Compound & Space group & Case & Functional & Remark & Result \\
\hline
TlGa$_4$AlSb$_6$ & P3m1, trigonal & - & PET-OMAD-S (machine-learned potential) & without LO-TO splitting & highest phonon wavenumber at q = 0 (without LO–TO splitting) 316 cm⁻¹ \\
PbCdSeTe & R3m, rhombohedral & - & DFT (PBEsol) & - & G$_{VRH}$ 21.78 GPa; Young's modulus (Voigt–Reuss–Hill average) 57.81 GPa; second-order elastic constant C$_{11}$ 83.83 GPa; second-order elastic constant C$_{12}$ 40.49 GPa; second-order elastic constant C$_{13}$ 44.12 GPa; second-order elastic constant C$_{33}$ 75.91 GPa \\
HfNiTi$_2$Si$_4$ & Pm, monoclinic & - & HSE06 hybrid DFT & - & calculated band gap 0.00 eV \\
KScTe2 & P-3m1 & - & DFT (PBEsol) & - & atomic volume 31.5 Å^3/atom \\
V$_3$Mo$_5$ & P4/mmm, tetragonal & biaxially strained by -1.5% in the (001) plane, cell otherwise fixed & HSE06 hybrid DFT & - & average DOS within approximately ±0.2 eV of the Fermi level 0.435 states/eV per atom; strain energy per atom 13.20 meV atom⁻¹; direction-averaged in-plane stress σ$_{ip}$ (positive for tension) -10.25 GPa \\
AgLa & Pm$\bar{3}$m, cubic & in the unit cell of MgLa & r2SCAN meta-GGA & - & average DOS within approximately ±0.2 eV of the Fermi level 0.853 states/eV per atom; mean Fermi velocity ⟨v$_F$⟩ 5.095 10⁵ m/s \\
ZnAg2GeS2Se2 & Fmm2 & - & PET-OMAD-S (machine-learned potential) & - & G$_{VRH}$ 19.29 GPa; Young's modulus (Voigt–Reuss–Hill average) 52.40 GPa; Poisson's ratio ν$_H$ in the Hill approximation 0.358; polycrystalline longitudinal sound velocity 4.052 km/s; aggregate shear-wave velocity V$_S$ 1.905 km/s; Debye temperature derived from elastic moduli 226.2 K \\
BaGaAlS4 & P4/nbm & - & PET-MAD-S 1.6 (machine-learned potential) & - & lowest zone-center optical phonon frequency (negative if imaginary) 45.87 cm⁻¹; mean κ$_{lat}$ (T = 300 K) 3.526 W m-1 K-1; κ$_L$ (⊥ c, 300 K) 2.008 W m-1 K-1; c-axis κ$_{lat}$ at 300 K 6.561 W m-1 K-1; κ$_l$,avg (300 K, no isotope scattering) 3.561 W m-1 K-1 \\